First-principles data

According to PET-OMat-S (machine-learned potential), GaAlN2 (P3m1, no. 156) has an energy relative to the Pmn21 structure of 3.16 meV/atom.